First-principles data

r2SCAN+SOC gives Pb_Ga in Ta10Ga6C in P-31m, no. 162 (on 1 of 12 sublattice sites) a density of states within about 0.4 eV of the Fermi level of 0.405 states/eV per atom.
HSE06 hybrid DFT predicts that the (010) surface of AuAg5Zn6 in Cmmm (19.7 Å film) has a calculated band gap of 0.00 eV.
r2SCAN+SOC predicts that Mg3Zn2Sn (110) in P4/mmm, no. 123 (7.0-Å-thick slab) has a work function of 4.00 eV.
PET-MAD-S 1.6 (machine-learned potential) gives Y2RhSi2 in P4/mbm, no. 127 a formation energy of -1.02 eV/atom.
PET-OMat-S (machine-learned potential) gives TiMnSb (001) in Pnma, no. 62 (11.7-Å-thick slab) a surface energy of 1.40 J/m2.
ωB97X predicts that SrMg5SeS5 in P1, no. 1 has a calculated band gap of 8.72 eV.
r2SCAN meta-GGA predicts that Zn_Al in Cu2AlBS4 in I-4, no. 82 (on 1 of 4 sublattice sites) has a lattice constant a of 5.126 Å, a lattice constant c of 9.867 Å, a mean distance from the doped site to its 4 nearest neighbours of 2.301 Å and a change in volume per atom of 0.334 %.
DFT (PBEsol) gives ordered Hg0.2Zn0.8S0.6Te0.4 (010) in Cm, no. 8 (6.1-Å-thick slab) a surface energy of 0.35 J/m2.
DFT-LDA predicts that neutral Vac_As in Pd4Cu3As in I4/mmm, no. 139 (32-atom host supercell) has a density of states within about 0.4 eV of the Fermi level of 0.376 states/eV per atom.
r2SCAN meta-GGA predicts that Hf3Co4Ge2Si2 in Immm, no. 71 has a density of 10.47 g/cm³, a mean distance to the nearest neighbour of 2.434 Å, a lattice constant a of 3.742 Å, a lattice constant b of 6.481 Å, a lattice constant c of 12.71 Å and a mean distance from Hf to its 6 nearest neighbours of 2.729 Å.
DFT (PBEsol) gives YSc5S6 in C2/m, no. 12 a density of states within about 0.4 eV of the Fermi level of 0.509 states/eV per atom, a shear modulus (Hill average) of 54.61 GPa, a Young's modulus (Hill average) of 140.3 GPa, a Poisson's ratio (Hill average) of 0.284, a longitudinal speed of sound in a polycrystal of 6.752 km/s and a transverse speed of sound in a polycrystal of 3.706 km/s.
r2SCAN+rVV10 gives Cr2Al3 (001) in P4_132, no. 213 (12.9-Å-thick slab) (remark: doubtful) a calculated band gap of 0.00 eV.
r2SCAN+SOC predicts that neutral Vac_Sr in SrAg6Sn2 in P4/mmm, no. 123 (36-atom host supercell) has a density of states within about 0.4 eV of the Fermi level of 0.317 states/eV per atom.
N12 gives NbVO5 in P21/m a mean electronic relative permittivity of 5.186 and a long-wavelength refractive index (mean over directions) of 2.277.
r2SCAN+D3(BJ) predicts that a neutral In-on-Se antisite (site 1 of 3) in In4Se3S in Imm2 (32-atom cell) has a calculated widest gap near the Fermi level of 0.235 eV and a calculated gap between filled and empty levels of 0.000 eV.
HSE06 hybrid DFT gives Na3Sr2CaSb2Bi in Amm2, no. 38 a calculated widest gap near the Fermi level of 1.204 eV and a calculated gap between filled and empty levels of 1.204 eV.